[ωB97X-D3(BJ)] the gas-phase oxidative addition PtCl2(CO)2 + Cl2 → PtCl4(CO)2 (remark: the path may end in a higher isomer of the product): Cl-Cl distance (broken bond, in the product) = 4.64 Å, Cl-Cl Mayer bond order (broken bond, in the product) = 0.16, Pt-Cl distance (new bond in the product) = 2.32 Å, Pt-Cl Mayer bond order (new bond in the product) = 0.81, Hirshfeld charge on the Pt in the product = 0.51 e